Computed values

Calculations on the (110) AuPt surface (P4/mmm, #123) (9.9 Å thick layer) with DFT-PBE yield an average DOS within approximately ±0.2 eV of the Fermi level of 0.866 states/eV per atom. With AM05, we obtain for neutral antisite niobium on the titanium sublattice (site 2 of 3) in B<sub>4</sub>NbTi<sub>3</sub> (Pm, #6) (32-atom supercell, -2.4% in-plane biaxial strain, (010)-oriented in the ordered crystal's frame, pure-element reservoirs) (remark: doubtful: it includes the strain energy of another functional's geometry) a defect formation enthalpy ΔH<sub>f</sub> of -0.01 eV. With DFT-PBEsol, we obtain for a two-dimensional crystal of MoO<sub>4</sub>W an E<sub>vac</sub> − E<sub>VBM</sub> of 6.54 eV. With PET-OMAD-S (machine-learned potential), we obtain for copper substituting for tin in SSn<sub>2</sub>Te (R-3m, #166) (1 in every 14 substituted) a ΔE<sub>sub</sub> of 0.84 eV. Calculations on the (010) oP10-B<sub>4</sub>Fe surface (7.9 Å thick layer) with DFT-r2SCAN (remark: doubtful: it includes the strain energy of another functional's geometry) yield a surface formation energy of 3.82 J m⁻². Calculations on molybdenum substituting for rhenium in Re<sub>2</sub>Ta (I4/mmm, #139) (1 in every 18 substituted) with MACE-MPA-0 (machine-learned potential) yield a ΔE<sub>sub</sub> of -0.37 eV. Calculations on Al<sub>2</sub>Ga<sub>2</sub>GeO<sub>8</sub> (C2/m, #12) with DFT (LDA) yield a calculated bandgap energy of 2.90 eV. With PET-OMAD-S (machine-learned potential), we obtain for S substituting for Se in BiSbSeTe2 (R3m) (1 in 7) (remark: doubtful: it includes the strain energy of another functional's geometry) a ΔE<sub>sub</sub> of 0.06 eV. Calculations on a two-dimensional crystal of S<sub>5</sub>Se<sub>3</sub>Sn<sub>4</sub> (Cm, #8) (1-layer) with MACE-MPA-0+D3(BJ) (machine-learned potential) yield a heat of formation of -0.41 eV atom⁻¹. With DFT (LDA), we obtain for aluminum substituting for silicon in Ge<sub>3</sub>Si (R3m, #160) (1 in every 7 substituted) (remark: doubtful) a ΔE<sub>sub</sub> of 0.38 eV. With DFT-PBE, we obtain for the (11-20) AlCo surface (P-6m2, #187) (4.1 Å thick layer) a work function of 3.87 eV. With DFT (LDA), we obtain for Al<sub>3</sub>In<sub>2</sub>Mg<sub>3</sub>O<sub>12</sub>Sc (Cm, #8) a CBM effective mass of 0.35 m₀.